PET-OMat-S (machine-learned potential) gives Nb3C (Cmcm) a bulk modulus of 218 GPa.
rigid-ion Morse (force field) predicts that Ba3SiO5 (P-43m, cubic) has a bulk modulus of 60 GPa.
r2SCAN predicts that HfZrCB (P4/mmm, tetragonal) has a bulk modulus of 202 GPa.
PBEsol gives Al2NP (Pmn21, orthorhombic) a bulk modulus of 119 GPa.
PBEsol gives Mg3Ir2RhSi3 (P-62m, hexagonal) a bulk modulus of 150 GPa.
r2SCAN gives NbV3C4 (Pm-3m) a bulk modulus of 312 GPa.
PBEsol gives TiAg2 (P6/mmm, hexagonal) a bulk modulus of 131 GPa.
PBEsol gives La2YLuO6 (P21/c, monoclinic) a bulk modulus of 149 GPa.